Computed values

## −1% strained, dimerized Si surface with each dangling bond capped by Cl
VASP (PBE, half hole) results
left-atom Si 2p BE shift: 0.81 eV
ΔEB(Si 2p) of the right atom: 0.81 eV

## Y₂Rh₃Ge (R-3m)
r²SCAN+rVV10 results
mean atomic volume: 17.5 Å³/atom

## LaNi₂As₂ (I4/mmm), (001) slab, no spin
DFT (r2SCAN) results
electron work function: 2.15 eV

## LaRh (P63/mmc)
DFT (r2SCAN) results
density ρ: 8.07 g cm⁻³
cohesive energy: 5.21 eV atom⁻¹
electronic DOS g(EF): 0.244 per eV per atom

## RbPbF₃ (Pnma)
DFT (r2SCAN) results
total magnetic moment per atom: 0.00 μ_B/atom

## LiSr₃SbO₆ (R-3c)
DFT (r2SCAN) results
mean atomic volume: 14.1 Å³/atom

## CaLa₃AlSi₅ (Amm2)
DFT (r2SCAN) results
mean atomic volume: 23.4 Å³/atom

## rhombohedral KIO3 (R3m)
evGW0 results
computed band-gap energy: 4.98 eV
experiment: KIO3 (P1): optical gap = 4.02 eV (single crystal, 298 K, optical absorption edge)

## LiBiO₂ (P4/nmm), (001) slab
HSE06, with the vacuum from r²SCAN+rVV10 results
HSE06 ionization potential of the most stable surface: 4.52 eV
electron affinity (EA) from the HSE06 hybrid functional: 2.89 eV

## Rb₂Si₃B₂O₁₀ (Fdd2), F dopant on an O site (F_O)
the study of a defect (r²SCAN, against HSE06's band edges) results
defect formation energy for a midgap Fermi level, minimized over the allowed atomic chemical potentials: 0.30 eV

## NaCl-type ZrAs
DFT (r2SCAN) results
total magnetic moment per atom: 0.00 μ_B/atom

## Mg4AsCl5 (C2/m)
hybrid DFT (HSE06) results
computed smallest valence-to-conduction band separation at the same k-point: 2.28 eV

## CuAlSiSe4 (I-4)
r²SCAN+rVV10 results
computed band-gap energy: 1.52 eV

## EuPb₂As₂ (P-3m1)
r²SCAN+rVV10 results
formation energy from the elements: -0.69 eV atom⁻¹

## CaAlGeH (R-3m), (0001) slab
r²SCAN+rVV10 results
specific surface energy: 0.59 J/m^2

## Ba₃GeO₅ (P4/ncc)
DFT (r2SCAN) results
mean atomic volume: 17.5 Å³/atom